Simulation summary

MACE-MPA-0 (machine-learned potential) gives ordered Sn0.125Si0.875 (P-43m, #215) a transverse wave speed c_T in a polycrystalline solid of 3.666 km/s and a Θ_D (elastic) of 433.1 K.
PET-OMat-S (machine-learned potential) predicts that CoMn3 (Pm-3m, #221) has a transverse wave speed c_T in a polycrystalline solid of 3.549 km/s and a Θ_D (elastic) of 522.5 K.
r²SCAN gives Sn4S6TeSe (R3m, #160) a transverse wave speed c_T in a polycrystalline solid of 2.341 km/s and a Θ_D (elastic) of 262.8 K.
MACE-MPA-0 (machine-learned potential) predicts that Li2AgAu5 (C222) has a transverse wave speed c_T in a polycrystalline solid of 1.436 km/s and a Θ_D (elastic) of 186.8 K.
PET-MAD-S 1.6 (machine-learned potential) gives Ag3Na5Se4 (P-43m, #215) a transverse wave speed c_T in a polycrystalline solid of 1.942 km/s and a Θ_D (elastic) of 224.7 K.
SevenNet-l3i5 (machine-learned potential) gives Cd2ZnMgO4 (Amm2, #38) a transverse wave speed c_T in a polycrystalline solid of 2.301 km/s and a Θ_D (elastic) of 316.7 K.
PET-MAD-S 1.6 (machine-learned potential) predicts that Al2In2Se5S (C2, #5) has a transverse wave speed c_T in a polycrystalline solid of 2.361 km/s and a Θ_D (elastic) of 279.2 K.
PET-OMat-S (machine-learned potential) gives Mg3Cd5Zn2S6Se4 (P1) a transverse wave speed c_T in a polycrystalline solid of 2.145 km/s and a Θ_D (elastic) of 244.0 K.
SevenNet-0 (machine-learned potential) predicts that MgCd4HgSe3S3 (Cm) has a transverse wave speed c_T in a polycrystalline solid of 1.692 km/s and a Θ_D (elastic) of 187.4 K.
PET-OMat-S (machine-learned potential) predicts that ordered Hf0.5Zr2.5N4 (R-3m, #166) has a transverse wave speed c_T in a polycrystalline solid of 3.440 km/s and a Θ_D (elastic) of 480.4 K.
PBEsol predicts that NbTaLi2O6 (Amm2, #38) has a transverse wave speed c_T in a polycrystalline solid of 1.830 km/s and a Θ_D (elastic) of 256.6 K.
SevenNet-0 (machine-learned potential) gives ordered In0.6Al0.4P (Imm2, #44) a transverse wave speed c_T in a polycrystalline solid of 2.801 km/s and a Θ_D (elastic) of 323.3 K.
SevenNet-0 (machine-learned potential) predicts that Cd3Pb3Se2STe3 (Cm, #8) has a transverse wave speed c_T in a polycrystalline solid of 1.411 km/s and a Θ_D (elastic) of 154.6 K.
r²SCAN gives Sc3HfN4 (Pm-3m, #221) a transverse wave speed c_T in a polycrystalline solid of 5.236 km/s and a Θ_D (elastic) of 764.5 K.
PET-MAD-S 1.6 (machine-learned potential) predicts that SrBaF2I2 (Imma, #74) (remark: doubtful: it relaxed to a cell whose proportions differ from the given one's by over 8%) has a transverse wave speed c_T in a polycrystalline solid of 1.769 km/s and a Θ_D (elastic) of 192.2 K.
LDA predicts that ordered Si0.875Ge0.125 (P-43m, #215) has a transverse wave speed c_T in a polycrystalline solid of 4.774 km/s and a Θ_D (elastic) of 581.3 K.
MACE-MPA-0 (machine-learned potential) gives BiY4Sb3 (Pm-3m, #221) a transverse wave speed c_T in a polycrystalline solid of 2.324 km/s and a Θ_D (elastic) of 245.7 K.
MACE-MPA-0 (machine-learned potential) predicts that SnTiCd2O6 (R3, #146) has a transverse wave speed c_T in a polycrystalline solid of 2.504 km/s and a Θ_D (elastic) of 358.1 K.
MACE-MPA-0 (machine-learned potential) predicts that NbTaP2O10 (P4mm, #99) has a transverse wave speed c_T in a polycrystalline solid of 3.559 km/s and a Θ_D (elastic) of 507.1 K.
PET-OMat-S (machine-learned potential) gives AgCu2Rh (P2/m, #10) a transverse wave speed c_T in a polycrystalline solid of 2.188 km/s and a Θ_D (elastic) of 303.9 K.
PET-OMat-S (machine-learned potential) predicts that ordered KBr0.75Cl0.25 (Im-3m, #229) has a transverse wave speed c_T in a polycrystalline solid of 1.604 km/s and a Θ_D (elastic) of 168.4 K.
PET-OMAD-S (machine-learned potential) predicts that Al3Ga3As2N4 (Cm, #8) has a transverse wave speed c_T in a polycrystalline solid of 3.961 km/s and a Θ_D (elastic) of 544.8 K.
SevenNet-0 (machine-learned potential) gives TaNa2SbO6 (P2_1/c, #14) a transverse wave speed c_T in a polycrystalline solid of 3.816 km/s and a Θ_D (elastic) of 549.3 K.
r²SCAN gives GaAlZnSe4 (I-4, #82) a transverse wave speed c_T in a polycrystalline solid of 2.416 km/s and a Θ_D (elastic) of 275.8 K.